- Mg₂Ni₃P [P6₃/mmc], (10-10) facet, 12.7 Å thick film: PET-MAD-S 1.6 (machine-learned potential) specific surface energy 1.65 J m⁻²
- YbBr₂ (ytterbium(II) bromide) [Pbcn], (110) facet, 10.1 Å thick film: HSE12s (remark: doubtful: it includes the strain energy of another functional's geometry) specific surface energy 0.18 J m⁻²
- MoPd₅ [P-62m], (10-10) facet, 8.3 Å thick film: EAM (force field) specific surface energy 1.61 J m⁻²
- ScTi₂PtN [I4/mcm], (100) facet, 5.7 Å thick film: HISS (remark: doubtful: it includes the strain energy of another functional's geometry) specific surface energy 2.12 J m⁻²
- Pb₃CdS₄ [Imm2], (100) facet, 6.1 Å thick film: DFT (PBEsol) specific surface energy 0.64 J m⁻²
- TlFeS₂ [C2/m], (100) facet, 5.0 Å thick film: DFT (PBEsol) (remark: doubtful) specific surface energy 0.23 J m⁻²
- cementite-type Cr₃C, (010) facet, 9.9 Å thick film: HSE06 hybrid DFT (remark: doubtful: it includes the strain energy of another functional's geometry) specific surface energy 3.72 J m⁻²
- Na₂Li₂NpO₅ [Cm], (010) facet, 9.0 Å thick film: DFT (PBEsol) specific surface energy 0.51 J m⁻²
- Co2AlSi [Fm-3m], (110) surface, 3.9 Å film: r2SCAN meta-GGA (remark: doubtful) specific surface energy 1.94 J m⁻²
- Na₃Bi (sodium bismuthide) [P-3c1], (10-10) facet, 13.5 Å thick film: r2SCAN meta-GGA specific surface energy 0.40 J m⁻²
- Ga₄BP₅ [R3m], (11-20) facet, 3.7 Å thick film: rMS-RPBEl (remark: doubtful: it includes the strain energy of another functional's geometry) specific surface energy 0.39 J m⁻²
- MnPt₅Ni₆ [Cmmm], (010) facet, 5.6 Å thick film: r2SCAN meta-GGA (remark: doubtful) specific surface energy 2.15 J m⁻²